- M-type TaLuO4 in C2/c, no. 15: r2SCAN crystallographic density Dx 9.82 g/cm³, ΔE vs. competing phases -60 meV per atom, cohesive energy per atom 7.46 eV per atom [measured: TaLuO4 (phase not stated): density = 9.75 g/cm³]